Relaxed structures from a DFT study of an adlayer of hfac on Al/Cu-terminated θ-CuAl2(101)

They can include metastable forms and reference structures, such as a clean host or a free molecule. Learned potentials proposed many of the starting structures, and made any amorphous part.

A slab (Al64C15Cu32F18H3O6), relaxed in rev-vdW-DF2 with the first 40 atoms held:
138
Lattice="14.366 0 0 -5.9777 13.0633 0 0 0 25" pbc="T T F"
Al 4.841 0.175 6
Al 9.481 1.808 6
Al -0.245 3.441 6
Al 4.395 5.074 6
Al 9.035 6.707 6
Al -0.691 8.339 6
Al 3.949 9.972 6
Al 8.589 11.605 6
Cu 0.677 1.055 6.348
Cu 5.317 2.688 6.348
Cu 9.958 4.321 6.348
Cu 0.232 5.954 6.348
Cu 4.872 7.587 6.348
Cu 9.512 9.22 6.348
Cu -0.214 10.852 6.348
Cu 4.426 12.485 6.348
Al 12.49 0.901 6.696
Al 2.764 2.534 6.696
Al 7.404 4.167 6.696
Al -2.322 5.8 6.696
Al 2.318 7.433 6.696
Al 6.958 9.066 6.696
Al -2.768 10.699 6.696
Al 1.872 12.332 6.696
Al 7.045 1.556 7.896
Al 11.685 3.189 7.896
Al 1.959 4.822 7.896
Al 6.599 6.455 7.896
Al -3.127 8.088 7.896
Al 1.513 9.721 7.896
Al 6.153 11.353 7.896
Al -3.573 12.986 7.896
Cu 4.492 1.402 8.244
Cu 9.132 3.035 8.244
Cu -0.594 4.668 8.244
Cu 4.046 6.301 8.244
Cu 8.686 7.934 8.244
Cu -1.04 9.567 8.244
Cu 3.6 11.2 8.244
Cu 8.24 12.833 8.244
Al 10.012 0.609 8.621
Al 0.311 2.281 8.579
Al 4.951 3.926 8.56
Al 9.588 5.538 8.573
Al -0.131 7.179 8.584
Al 4.446 8.837 8.602
Al 9.128 10.449 8.608
Al -0.597 12.093 8.593
Al 12.459 0.811 9.718
Al 2.765 2.511 9.678
Al 7.373 4.147 9.744
Al -2.342 5.77 9.728
Al 6.905 9.042 9.741
Al 2.301 7.376 9.793
Al -2.771 10.68 9.759
Al 1.806 12.291 9.804
Cu 8.307 1.774 10.08
Cu -1.457 3.34 10.146
Cu 3.208 4.974 10.111
Cu 7.813 6.635 10.133
Cu 3.63 0.137 10.235
Cu -1.888 8.29 10.192
Cu 7.362 11.565 10.234
Cu 2.674 9.955 10.28
Al 0.685 4.743 10.441
Al -4.924 13.019 10.388
Al 5.746 1.724 10.471
Al 5.274 6.399 10.487
Al 9.947 7.939 10.48
Al 4.826 11.362 10.521
Al 10.41 3.076 10.564
Al 0.217 9.616 10.671
Al -0.185 6.998 11.538
Al 4.455 8.728 11.541
Al 9.043 10.247 11.51
Al 0.251 2.269 11.592
Al 9.516 5.385 11.582
Al 10 0.617 11.78
Al 4.87 3.919 11.778
Al -0.659 12.4 11.786
Cu 7.481 0.556 11.947
Cu 12.143 1.822 11.97
Cu 2.392 3.568 11.964
Cu 6.98 5.284 12.029
Cu -2.747 6.764 11.996
Cu 6.507 10.117 12.046
Cu -3.352 11.719 11.951
Cu 1.932 8.315 12.089
Al -2.021 4.481 12.296
Al 6.937 7.739 12.317
Al -2.765 9.396 12.285
O -0.284 10.625 12.254
Al 2.674 1.243 12.353
Al 7.53 2.966 12.351
Al 2.35 5.967 12.375
Al 2.528 11.429 12.502
Al 7.481 12.889 12.682
C 0.739 10.693 13.319
O -3.872 13.039 13.506
O 6.777 11.485 13.712
C 1.252 9.387 13.831
O 3.399 10.439 13.83
O -2.464 8.768 13.89
F -0.688 12.536 13.936
O -1.448 4.481 13.959
C -2.646 7.356 13.962
C -5.217 12.904 14.014
F 9.349 7.776 14.087
C 2.598 9.463 14.21
H 0.592 8.68 14.343
F 0.827 2.174 14.537
C 0.094 11.44 14.469
C 7.701 11.059 14.621
F 10.053 5.79 14.712
C 10.393 7.109 14.685
F 4.283 7.839 14.719
C 8.928 11.612 14.724
C -1.106 5.485 14.777
C -1.555 6.759 14.78
F 6.741 8.89 15.016
C 0.558 0.941 15.057
F 1.138 4.8 15.19
C 3.194 8.481 15.215
F -0.787 10.753 15.208
F 0.987 11.994 15.294
F 13.636 0.961 15.489
H -1.141 7.433 15.535
H -4.712 11.243 15.452
F 2.299 7.536 15.575
C 7.207 10.027 15.611
C -0.061 5.057 15.796
F 10.413 7.538 15.968
F 1.352 0.812 16.148
F 3.576 9.142 16.324
F 6.18 10.537 16.329
F -0.437 3.927 16.433
F 8.176 9.653 16.468
F 0.169 5.999 16.736

A slab (Al64C15Cu32F18H3O6), relaxed in rev-vdW-DF2 with the first 40 atoms held:
138
Lattice="14.366 0 0 -5.9777 13.0633 0 0 0 25" pbc="T T F"
Al 4.841 0.175 6
Al 9.481 1.808 6
Al -0.245 3.441 6
Al 4.395 5.074 6
Al 9.035 6.707 6
Al -0.691 8.339 6
Al 3.949 9.972 6
Al 8.589 11.605 6
Cu 0.677 1.055 6.348
Cu 5.317 2.688 6.348
Cu 9.958 4.321 6.348
Cu 0.232 5.954 6.348
Cu 4.872 7.587 6.348
Cu 9.512 9.22 6.348
Cu -0.214 10.852 6.348
Cu 4.426 12.485 6.348
Al 12.49 0.901 6.696
Al 2.764 2.534 6.696
Al 7.404 4.167 6.696
Al -2.322 5.8 6.696
Al 2.318 7.433 6.696
Al 6.958 9.066 6.696
Al -2.768 10.699 6.696
Al 1.872 12.332 6.696
Al 7.045 1.556 7.896
Al 11.685 3.189 7.896
Al 1.959 4.822 7.896
Al 6.599 6.455 7.896
Al -3.127 8.088 7.896
Al 1.513 9.721 7.896
Al 6.153 11.353 7.896
Al -3.573 12.986 7.896
Cu 4.492 1.402 8.244
Cu 9.132 3.035 8.244
Cu -0.594 4.668 8.244
Cu 4.046 6.301 8.244
Cu 8.686 7.934 8.244
Cu -1.04 9.567 8.244
Cu 3.6 11.2 8.244
Cu 8.24 12.833 8.244
Al 9.98 0.635 8.609
Al 0.303 2.276 8.581
Al 4.945 3.902 8.594
Al 9.586 5.556 8.581
Al -0.129 7.188 8.584
Al 4.454 8.826 8.616
Al 9.156 10.428 8.616
Al -0.604 12.086 8.564
Al 12.452 0.813 9.694
Al 2.751 2.463 9.736
Al -2.338 5.8 9.731
Al 6.927 9.031 9.732
Al 1.802 12.241 9.719
Al 7.373 4.173 9.768
Al 2.295 7.374 9.8
Al -2.76 10.671 9.757
Cu 3.629 0.096 10.111
Cu 3.181 4.975 10.097
Cu 7.795 6.675 10.131
Cu 7.369 11.521 10.126
Cu 8.275 1.828 10.175
Cu -1.463 3.338 10.157
Cu -1.879 8.32 10.219
Cu 2.698 9.906 10.275
Al 5.699 1.696 10.482
Al 10.355 3.164 10.527
Al 0.657 4.675 10.464
Al 9.925 8.079 10.523
Al 4.836 11.32 10.469
Al -4.928 12.967 10.471
Al 5.19 6.583 10.552
Al 0.242 9.608 10.723
Al -0.199 6.965 11.517
Al 9.468 5.483 11.608
Al 9.923 0.596 11.692
Al 0.203 2.169 11.682
Al 4.855 3.958 11.689
Al 9.086 10.386 11.666
Cu 7.385 0.433 11.836
Cu 12.043 1.892 11.928
Al 4.408 9.001 11.949
Al -0.805 12.343 11.879
Cu 2.366 3.494 11.989
Cu 6.944 5.321 11.984
Cu -2.763 6.834 12.005
Cu 6.611 10.173 12.02
Cu -3.279 11.818 11.969
Cu 1.904 8.21 12.116
Al 12.188 4.506 12.257
Al 2.321 5.879 12.343
Al 2.694 1.158 12.383
Al 6.939 7.792 12.354
Al -2.614 9.529 12.392
O -0.252 10.601 12.367
Al 2.549 11.352 12.424
Al 6.548 12.634 12.361
Al 7.572 3.001 12.558
C 0.841 10.629 13.37
O 3.554 10.065 13.496
O 6.208 2.628 13.814
O 8.902 2.657 13.821
C 1.283 9.281 13.82
O -1.481 4.432 13.867
O -2.305 8.745 13.929
C -2.55 7.346 13.986
C 2.665 9.121 13.977
F 9.461 7.844 14.177
F -0.394 12.523 14.206
H 0.608 8.623 14.377
C 0.33 11.384 14.586
C -1.081 5.385 14.715
C 10.495 7.14 14.736
F 4.453 7.716 14.722
F 10.114 5.828 14.758
C -1.47 6.678 14.769
C 8.748 2.453 15.091
C 6.331 2.573 15.1
F 1.06 4.396 15.06
C 3.25 8.246 15.069
F 1.357 11.823 15.348
F 4.152 1.681 15.431
F 2.427 7.231 15.396
F -0.503 10.696 15.388
F 10.392 0.811 15.474
F 11.052 2.894 15.456
H -1.014 7.307 15.539
F 4.408 3.845 15.603
C -0.065 4.837 15.702
C 10.042 2.086 15.814
C 7.54 2.468 15.784
C 5.002 2.652 15.848
F 10.56 7.547 16.027
F 3.454 8.992 16.181
F -0.567 3.773 16.372
F 0.33 5.748 16.617
H 7.54 2.356 16.865
F 9.908 2.131 17.154
F 5.158 2.525 17.18

A slab (Al64C15Cu32F18H3O6), relaxed in rev-vdW-DF2 with the first 40 atoms held:
138
Lattice="14.366 0 0 -5.9777 13.0633 0 0 0 25" pbc="T T F"
Al 4.841 0.175 6
Al 9.481 1.808 6
Al -0.245 3.441 6
Al 4.395 5.074 6
Al 9.035 6.707 6
Al -0.691 8.339 6
Al 3.949 9.972 6
Al 8.589 11.605 6
Cu 0.677 1.055 6.348
Cu 5.317 2.688 6.348
Cu 9.958 4.321 6.348
Cu 0.232 5.954 6.348
Cu 4.872 7.587 6.348
Cu 9.512 9.22 6.348
Cu -0.214 10.852 6.348
Cu 4.426 12.485 6.348
Al 12.49 0.901 6.696
Al 2.764 2.534 6.696
Al 7.404 4.167 6.696
Al -2.322 5.8 6.696
Al 2.318 7.433 6.696
Al 6.958 9.066 6.696
Al -2.768 10.699 6.696
Al 1.872 12.332 6.696
Al 7.045 1.556 7.896
Al 11.685 3.189 7.896
Al 1.959 4.822 7.896
Al 6.599 6.455 7.896
Al -3.127 8.088 7.896
Al 1.513 9.721 7.896
Al 6.153 11.353 7.896
Al -3.573 12.986 7.896
Cu 4.492 1.402 8.244
Cu 9.132 3.035 8.244
Cu -0.594 4.668 8.244
Cu 4.046 6.301 8.244
Cu 8.686 7.934 8.244
Cu -1.04 9.567 8.244
Cu 3.6 11.2 8.244
Cu 8.24 12.833 8.244
Al 9.991 0.641 8.6
Al 0.308 2.274 8.587
Al 4.947 3.9 8.592
Al 9.611 5.552 8.585
Al -0.123 7.191 8.582
Al 4.453 8.832 8.604
Al 9.141 10.43 8.616
Al -0.611 12.079 8.571
Al 12.459 0.81 9.699
Al 2.75 2.467 9.743
Al -2.319 5.808 9.738
Al 6.928 9.016 9.734
Al 1.807 12.263 9.715
Al 7.387 4.161 9.758
Al 2.302 7.378 9.795
Al -2.784 10.659 9.769
Cu 3.623 0.096 10.116
Cu 3.184 4.969 10.097
Cu 7.836 6.651 10.121
Cu 7.354 11.509 10.139
Cu 8.274 1.817 10.171
Cu -1.451 3.343 10.162
Cu -1.87 8.324 10.222
Cu 2.693 9.951 10.301
Al 5.693 1.709 10.477
Al 10.368 3.148 10.523
Al 0.666 4.705 10.483
Al 5.292 6.415 10.481
Al 9.942 8.091 10.534
Al 4.812 11.323 10.515
Al -4.945 12.962 10.479
Al 0.263 9.615 10.629
Al -0.148 7.007 11.523
Al 9.507 5.482 11.617
Al 4.489 8.727 11.571
Al 9.907 0.598 11.697
Al 0.218 2.188 11.674
Al 4.871 3.942 11.723
Al 9.079 10.366 11.693
Cu 7.359 0.444 11.843
Cu 12.053 1.881 11.928
Al -0.811 12.364 11.902
Cu 2.377 3.531 12.002
Cu 7.004 5.274 11.991
Cu -2.725 6.849 12.014
Cu 6.561 10.125 12.025
Cu -3.297 11.809 11.967
Cu 1.972 8.314 12.111
Al 12.193 4.509 12.257
Al 2.402 5.96 12.338
Al 7.003 7.748 12.347
Al 2.686 1.172 12.362
Al -2.276 9.635 12.41
O -0.369 10.533 12.389
Al 6.515 12.61 12.363
Al 2.428 11.413 12.513
Al 7.624 2.975 12.587
C 0.716 10.605 13.415
O 8.972 2.635 13.833
O 3.384 10.506 13.832
O 6.276 2.598 13.857
O -1.446 4.431 13.853
O -2.192 8.749 13.912
C 1.307 9.319 13.887
C -2.474 7.36 13.982
F 9.548 7.904 14.179
C 2.661 9.476 14.222
F -0.628 12.455 14.16
H 0.713 8.57 14.421
C 0.159 11.362 14.604
C -1.019 5.38 14.692
C 10.574 7.195 14.744
F 10.173 5.89 14.794
C -1.397 6.676 14.755
F 4.596 8.219 14.848
F 1.096 4.324 14.988
C 8.834 2.414 15.101
C 6.417 2.532 15.14
C 3.346 8.565 15.235
F 10.499 0.785 15.442
F -0.65 10.674 15.427
F 1.141 11.898 15.357
F 4.226 1.672 15.481
F 11.135 2.876 15.455
H -0.92 7.299 15.518
F 2.648 7.429 15.452
F 4.524 3.825 15.698
C 0.016 4.827 15.658
C 10.138 2.048 15.807
C 7.634 2.418 15.809
C 5.098 2.616 15.908
F 10.656 7.626 16.027
F -0.497 3.806 16.385
F 3.453 9.218 16.416
F 0.481 5.755 16.522
H 7.648 2.296 16.887
F 10.015 2.069 17.149
F 5.271 2.456 17.234

A slab (Al64C20Cu32F24H4O8), relaxed in rev-vdW-DF2 with the first 40 atoms held:
152
Lattice="14.366 0 0 -5.9777 13.0633 0 0 0 25" pbc="T T F"
Al 4.841 0.175 6
Al 9.481 1.808 6
Al -0.245 3.441 6
Al 4.395 5.074 6
Al 9.035 6.707 6
Al -0.691 8.339 6
Al 3.949 9.972 6
Al 8.589 11.605 6
Cu 0.677 1.055 6.348
Cu 5.317 2.688 6.348
Cu 9.958 4.321 6.348
Cu 0.232 5.954 6.348
Cu 4.872 7.587 6.348
Cu 9.512 9.22 6.348
Cu -0.214 10.852 6.348
Cu 4.426 12.485 6.348
Al 12.49 0.901 6.696
Al 2.764 2.534 6.696
Al 7.404 4.167 6.696
Al -2.322 5.8 6.696
Al 2.318 7.433 6.696
Al 6.958 9.066 6.696
Al -2.768 10.699 6.696
Al 1.872 12.332 6.696
Al 7.045 1.556 7.896
Al 11.685 3.189 7.896
Al 1.959 4.822 7.896
Al 6.599 6.455 7.896
Al -3.127 8.088 7.896
Al 1.513 9.721 7.896
Al 6.153 11.353 7.896
Al -3.573 12.986 7.896
Cu 4.492 1.402 8.244
Cu 9.132 3.035 8.244
Cu -0.594 4.668 8.244
Cu 4.046 6.301 8.244
Cu 8.686 7.934 8.244
Cu -1.04 9.567 8.244
Cu 3.6 11.2 8.244
Cu 8.24 12.833 8.244
Al 9.983 0.62 8.637
Al 0.308 2.278 8.573
Al 4.955 3.922 8.573
Al 9.595 5.543 8.572
Al -0.132 7.179 8.586
Al 4.45 8.833 8.608
Al 9.122 10.447 8.607
Al -0.633 12.093 8.581
Al 12.454 0.808 9.708
Al 2.756 2.516 9.67
Al 7.378 4.161 9.747
Al -2.335 5.77 9.733
Al 1.795 12.251 9.724
Al 2.299 7.377 9.794
Al 6.912 9.037 9.753
Al -2.78 10.671 9.764
Cu -1.447 3.339 10.14
Cu 3.198 4.984 10.098
Cu 7.817 6.641 10.114
Cu 3.598 0.143 10.218
Cu 8.312 1.837 10.157
Cu -1.888 8.287 10.194
Cu 7.358 11.562 10.238
Cu 2.685 9.937 10.275
Al 0.685 4.75 10.442
Al -4.935 13.018 10.394
Al 5.723 1.764 10.484
Al 5.289 6.402 10.466
Al 9.946 7.94 10.485
Al 4.837 11.337 10.521
Al 10.435 3.106 10.557
Al 0.232 9.585 10.665
Al -0.181 6.996 11.549
Al 9.045 10.247 11.512
Al 0.258 2.271 11.589
Al 9.5 5.403 11.602
Al 4.462 8.711 11.555
Al 10.018 0.606 11.738
Al -0.67 12.35 11.68
Cu 7.46 0.482 11.83
Al 4.867 3.948 11.763
Cu 12.157 1.821 11.962
Cu 2.392 3.571 11.956
Cu 6.998 5.257 11.987
Cu -2.746 6.76 12.003
Cu -3.349 11.719 11.953
Cu 1.944 8.307 12.102
Cu 6.52 10.096 12.057
O -0.271 10.609 12.236
Al -1.991 4.483 12.293
Al 6.94 7.701 12.333
Al -2.767 9.393 12.292
Al 2.681 1.248 12.352
Al 2.384 5.967 12.376
Al 2.557 11.41 12.465
Al 7.66 2.981 12.59
Al 7.486 12.894 12.693
C 0.756 10.703 13.294
O -3.864 13.044 13.505
O 6.793 11.481 13.717
O 9.011 2.663 13.842
C 1.265 9.405 13.828
O 3.415 10.449 13.821
O 6.321 2.594 13.866
O -1.343 4.503 13.926
O -2.462 8.764 13.896
F -0.65 12.56 13.889
C -2.626 7.348 13.969
C -5.206 12.914 14.021
F 9.365 7.736 14.121
C 2.61 9.481 14.211
H 0.602 8.705 14.347
C 0.116 11.478 14.428
F 0.857 2.185 14.543
C 7.715 11.068 14.633
F 10.103 5.759 14.736
C 10.424 7.086 14.705
C 8.94 11.626 14.738
C -1.038 5.503 14.761
C -1.521 6.765 14.779
F 4.298 7.874 14.758
F 6.774 8.894 15.036
C 0.576 0.954 15.062
C 8.88 2.427 15.106
C 6.463 2.508 15.146
F 1.205 4.822 15.198
C 3.198 8.513 15.233
F -0.756 10.806 15.192
F 1.025 12.044 15.242
F 10.563 0.813 15.413
F 4.266 1.644 15.421
F 13.651 0.984 15.488
F 11.178 2.912 15.453
H -1.128 7.438 15.547
H -4.702 11.265 15.472
F 2.305 7.566 15.592
C 7.223 10.039 15.627
C 10.196 2.065 15.801
C 7.681 2.403 15.815
F 4.577 3.779 15.766
C 0 5.081 15.79
C 5.138 2.555 15.911
F 10.45 7.511 15.99
F 1.361 0.82 16.159
F 3.561 9.188 16.341
F 6.185 10.544 16.332
F -0.381 3.953 16.428
F 8.188 9.681 16.496
F 0.219 6.026 16.73
H 7.697 2.263 16.892
F 10.079 2.067 17.142
F 5.301 2.317 17.226

A slab (Al64C20Cu32F24H4O8), relaxed in rev-vdW-DF2 with the first 40 atoms held:
152
Lattice="14.366 0 0 -5.9777 13.0633 0 0 0 25" pbc="T T F"
Al 4.841 0.175 6
Al 9.481 1.808 6
Al -0.245 3.441 6
Al 4.395 5.074 6
Al 9.035 6.707 6
Al -0.691 8.339 6
Al 3.949 9.972 6
Al 8.589 11.605 6
Cu 0.677 1.055 6.348
Cu 5.317 2.688 6.348
Cu 9.958 4.321 6.348
Cu 0.232 5.954 6.348
Cu 4.872 7.587 6.348
Cu 9.512 9.22 6.348
Cu -0.214 10.852 6.348
Cu 4.426 12.485 6.348
Al 12.49 0.901 6.696
Al 2.764 2.534 6.696
Al 7.404 4.167 6.696
Al -2.322 5.8 6.696
Al 2.318 7.433 6.696
Al 6.958 9.066 6.696
Al -2.768 10.699 6.696
Al 1.872 12.332 6.696
Al 7.045 1.556 7.896
Al 11.685 3.189 7.896
Al 1.959 4.822 7.896
Al 6.599 6.455 7.896
Al -3.127 8.088 7.896
Al 1.513 9.721 7.896
Al 6.153 11.353 7.896
Al -3.573 12.986 7.896
Cu 4.492 1.402 8.244
Cu 9.132 3.035 8.244
Cu -0.594 4.668 8.244
Cu 4.046 6.301 8.244
Cu 8.686 7.934 8.244
Cu -1.04 9.567 8.244
Cu 3.6 11.2 8.244
Cu 8.24 12.833 8.244
Al 9.975 0.616 8.646
Al 0.302 2.279 8.57
Al 4.957 3.925 8.576
Al 9.578 5.551 8.572
Al -0.132 7.177 8.59
Al 4.457 8.825 8.622
Al 9.134 10.444 8.605
Al -0.632 12.095 8.578
Al 12.449 0.809 9.706
Al 2.754 2.516 9.66
Al -2.347 5.771 9.731
Al 6.918 9.049 9.746
Al 1.791 12.232 9.724
Al 7.37 4.176 9.755
Al 2.301 7.371 9.808
Al -2.768 10.668 9.77
Cu -1.458 3.336 10.138
Cu 3.199 4.992 10.099
Cu 7.783 6.666 10.123
Cu 3.597 0.149 10.211
Cu 8.308 1.847 10.164
Cu -1.889 8.287 10.197
Cu 2.692 9.894 10.247
Cu 7.377 11.572 10.219
Al 0.681 4.72 10.427
Al -4.919 13.011 10.396
Al 5.721 1.78 10.486
Al 5.204 6.553 10.529
Al 9.939 7.947 10.483
Al 4.86 11.319 10.473
Al 10.422 3.117 10.564
Al 0.237 9.559 10.705
Al -0.224 6.952 11.545
Al 9.079 10.269 11.504
Al 0.252 2.255 11.586
Al 9.473 5.417 11.599
Al -0.642 12.324 11.613
Al 10.03 0.593 11.729
Al 4.858 3.98 11.744
Cu 7.47 0.473 11.825
Cu 2.392 3.534 11.939
Al 4.393 8.94 11.885
Cu 12.15 1.825 11.959
Cu 6.958 5.304 11.983
Cu -2.769 6.76 12.007
Cu 6.584 10.142 12.037
Cu -3.304 11.719 11.963
Cu 1.876 8.206 12.118
Al -2.015 4.481 12.289
Al 6.911 7.75 12.34
Al -2.765 9.383 12.305
O -0.205 10.636 12.281
Al 2.688 1.228 12.368
Al 2.32 5.888 12.383
Al 2.624 11.351 12.371
Al 7.623 3.009 12.568
Al 7.485 12.903 12.685
C 0.869 10.693 13.3
O 3.577 10.036 13.458
O -3.866 13.025 13.517
O 6.759 11.517 13.718
O 6.268 2.632 13.831
O 8.956 2.674 13.833
C 1.281 9.35 13.796
O -1.391 4.484 13.931
O -2.454 8.76 13.911
C -2.646 7.347 13.977
C 2.652 9.149 13.968
C -5.213 12.896 14.02
F 9.351 7.782 14.121
F -0.373 12.615 14.05
H 0.582 8.725 14.361
F 0.861 2.165 14.549
C 0.311 11.476 14.48
C 7.673 11.081 14.634
F 10.046 5.786 14.725
C 10.394 7.107 14.705
F 4.279 7.526 14.654
C 8.912 11.608 14.734
C -1.088 5.477 14.775
C -1.558 6.743 14.796
C 0.563 0.935 15.061
C 8.81 2.433 15.095
C 6.394 2.527 15.111
C 3.2 8.249 15.062
F 6.577 8.983 15.05
F 1.141 4.767 15.231
F -0.574 10.805 15.242
F 4.18 1.691 15.33
F 1.306 11.905 15.288
F 10.502 0.825 15.397
F 13.632 0.975 15.469
F 11.1 2.927 15.481
F 2.268 7.382 15.499
H -4.736 11.23 15.465
H -1.167 7.406 15.572
C 7.145 10.078 15.634
F 4.52 3.809 15.746
C 10.118 2.068 15.801
C 7.604 2.408 15.791
C -0.066 5.037 15.812
C 5.06 2.572 15.86
F 10.422 7.522 15.993
F 3.597 9.006 16.107
F 1.331 0.792 16.17
F -0.466 3.91 16.441
F 6.177 10.654 16.389
F 8.111 9.633 16.459
F 0.155 5.975 16.761
H 7.607 2.258 16.867
F 9.984 2.045 17.141
F 5.202 2.29 17.168

A slab (Al64C25Cu32F30H5O10), relaxed in rev-vdW-DF2 with the first 40 atoms held:
166
Lattice="14.366 0 0 -5.9777 13.0633 0 0 0 25" pbc="T T F"
Al 4.841 0.175 6
Al 9.481 1.808 6
Al -0.245 3.441 6
Al 4.395 5.074 6
Al 9.035 6.707 6
Al -0.691 8.339 6
Al 3.949 9.972 6
Al 8.589 11.605 6
Cu 0.677 1.055 6.348
Cu 5.317 2.688 6.348
Cu 9.958 4.321 6.348
Cu 0.232 5.954 6.348
Cu 4.872 7.587 6.348
Cu 9.512 9.22 6.348
Cu -0.214 10.852 6.348
Cu 4.426 12.485 6.348
Al 12.49 0.901 6.696
Al 2.764 2.534 6.696
Al 7.404 4.167 6.696
Al -2.322 5.8 6.696
Al 2.318 7.433 6.696
Al 6.958 9.066 6.696
Al -2.768 10.699 6.696
Al 1.872 12.332 6.696
Al 7.045 1.556 7.896
Al 11.685 3.189 7.896
Al 1.959 4.822 7.896
Al 6.599 6.455 7.896
Al -3.127 8.088 7.896
Al 1.513 9.721 7.896
Al 6.153 11.353 7.896
Al -3.573 12.986 7.896
Cu 4.492 1.402 8.244
Cu 9.132 3.035 8.244
Cu -0.594 4.668 8.244
Cu 4.046 6.301 8.244
Cu 8.686 7.934 8.244
Cu -1.04 9.567 8.244
Cu 3.6 11.2 8.244
Cu 8.24 12.833 8.244
Al 9.997 0.626 8.622
Al 0.34 2.278 8.6
Al 4.948 3.934 8.573
Al 9.583 5.567 8.575
Al -0.132 7.169 8.575
Al 4.462 8.826 8.627
Al 9.101 10.456 8.569
Al -0.653 12.087 8.562
Al 12.454 0.804 9.709
Al 2.802 2.555 9.699
Al 7.379 4.161 9.708
Al -2.342 5.768 9.715
Al 6.942 9.056 9.741
Al -2.824 10.643 9.739
Al 1.789 12.262 9.675
Al 2.262 7.375 9.799
Cu 8.286 1.819 10.139
Cu -1.454 3.344 10.143
Cu -1.874 8.275 10.146
Cu 3.591 0.142 10.19
Cu 3.221 5.017 10.193
Cu 7.828 6.682 10.241
Cu 2.694 9.961 10.248
Cu 7.349 11.551 10.222
Al 5.363 6.344 10.413
Al -4.944 12.951 10.366
Al 5.689 1.748 10.501
Al 0.7 4.758 10.465
Al 9.989 7.982 10.488
Al 0.273 9.541 10.527
Al 4.839 11.371 10.518
Al 10.433 3.058 10.551
Al 0.219 2.228 11.544
Al 9.638 5.419 11.521
Al -0.136 6.996 11.539
Al 4.478 8.803 11.548
Al 9.078 10.234 11.495
Al -0.667 12.297 11.608
Al 9.975 0.582 11.718
Cu 7.428 0.427 11.787
Al 4.954 3.883 11.798
Cu -3.331 11.665 11.905
Cu 12.136 1.799 11.961
Cu 2.319 3.51 11.958
Cu 7.154 5.077 11.985
Cu -2.661 6.817 11.977
Cu 6.534 10.103 12.049
Cu 1.92 8.384 12.091
O -0.395 10.497 12.24
Al 2.561 1.14 12.255
Al -2.047 4.495 12.309
Al 3.377 6.466 12.283
Al -2.224 9.528 12.264
Al 6.857 7.722 12.408
Al 2.41 11.362 12.422
Al 7.696 2.814 12.687
Al 7.53 12.904 12.662
O 3.932 3.979 13.302
C 0.642 10.621 13.307
O -3.82 12.947 13.481
O 6.667 6.426 13.641
O 6.775 11.528 13.67
F 9.457 8.122 13.846
O -2.197 8.809 13.849
O 9.07 2.5 13.921
F 1.371 4.786 13.904
C 3.72 5.282 13.93
C -2.576 7.442 13.914
C 1.234 9.379 13.897
O 3.274 10.626 13.904
F -0.733 12.512 13.862
O 6.385 2.375 13.97
O -1.745 4.435 14.037
C -5.168 12.845 13.995
C 2.5 9.715 14.427
C 0.004 11.425 14.421
F 1.003 2.097 14.53
C 10.393 7.375 14.536
H 0.609 8.699 14.488
F 9.924 6.098 14.561
C 7.669 11.083 14.598
C 2.425 5.141 14.726
C 8.925 11.564 14.701
C 6.056 5.999 14.772
C -1.476 5.384 14.942
C 4.802 5.546 14.927
C -1.693 6.715 14.864
C 0.666 0.877 15.048
F 6.469 9.062 15.001
C 8.959 1.989 15.102
F 10.575 0.289 15.224
F 4.178 1.698 15.236
C 6.546 2.002 15.186
F -0.875 10.796 15.21
F 0.937 11.98 15.218
F 2.071 6.307 15.303
F 11.287 2.35 15.378
H -4.744 11.169 15.444
F 13.749 0.959 15.481
C 7.093 10.121 15.603
C 10.288 1.529 15.714
F 2.487 4.204 15.691
F 7.837 4.795 15.749
H -1.355 7.32 15.711
F 3.984 8.296 15.668
C 7.777 1.759 15.794
F 10.369 7.848 15.801
C 2.977 9.189 15.786
H 4.569 5.242 15.948
C 5.26 1.827 16.015
C 7.01 5.874 15.953
F 1.452 0.701 16.138
F 7.797 6.949 16.104
F -0.267 3.709 16.159
C -1.002 4.827 16.281
F 8.032 9.632 16.43
F 6.157 10.744 16.353
F 1.972 8.607 16.472
F 3.421 10.227 16.521
F 5.344 0.739 16.814
H 7.815 1.374 16.81
F 5.087 2.907 16.816
F 12.279 4.508 17.045
F -0.274 5.725 16.988
F 10.223 1.438 17.055
F 6.376 5.663 17.124
